Simulation summary

With r2SCAN, we obtain for tetragonal VRh5Al4 (P4/mmm, #123) a nearest neighbours (Rh–Al) of 2.55 Å and a nearest neighbours (V–Rh) of 2.69 Å.
Calculations on monoclinic K2Tl2MnCl6 (C2/m, #12) with r2SCAN+U+rVV10 yield a nearest neighbours (Mn–Cl) of 2.56 Å, a nearest neighbours (K–Cl) of 3.06 Å and a nearest neighbours (Tl–Cl) of 3.09 Å.